| Crystal | Symmetry | Theory | Result |
|---|---|---|---|
| ordered Zr₀.₅Ti₀.₅Co | Cmcm | r²SCAN | ε2 at 3 eV excluding the intraband (Drude) term 21; ε2 at 5 eV excluding the intraband (Drude) term 10 |
| Y₂In₃Sn₃ | Pmmm | r²SCAN | ε2 at 0.5 eV excluding the intraband (Drude) term 96; ε2 at 0.75 eV excluding the intraband (Drude) term 57; ε2 at 1 eV excluding the intraband (Drude) term 45; ε2 at 1.25 eV excluding the intraband (Drude) term 32; ε2 at 1.5 eV excluding the intraband (Drude) term 28; ε2 at 2 eV excluding the intraband (Drude) term 23 |
| Hf₃NbRu₂ | P4/mmm | r²SCAN | ε2 at 0.5 eV excluding the intraband (Drude) term 44; ε2 at 0.75 eV excluding the intraband (Drude) term 37; ε2 at 1 eV excluding the intraband (Drude) term 34; ε2 at 1.25 eV excluding the intraband (Drude) term 33; ε2 at 1.5 eV excluding the intraband (Drude) term 27; ε2 at 2 eV excluding the intraband (Drude) term 24 |
| Li₇Sn₃ | P2₁/m | r²SCAN | ε2 at 3 eV excluding the intraband (Drude) term 19; ε2 at 5 eV excluding the intraband (Drude) term 5.2 |
| Ta₅Tc₄Os | P4/mmm | r²SCAN | ε2 at 3 eV excluding the intraband (Drude) term 28; ε2 at 5 eV excluding the intraband (Drude) term 19 |
| Nb₃WMn₄ | Pmmm | r²SCAN | ε2 at 3 eV excluding the intraband (Drude) term 29; ε2 at 5 eV excluding the intraband (Drude) term 19 |
| Ba₃Ag₄Ga₄ | Immm | r²SCAN | ε2 at 3 eV excluding the intraband (Drude) term 3.9; ε2 at 5 eV excluding the intraband (Drude) term 4.2 |
| Y₆Pd₅Cu | Cmmm | r²SCAN | ε2 at 3 eV excluding the intraband (Drude) term 5.4; ε2 at 5 eV excluding the intraband (Drude) term 10 |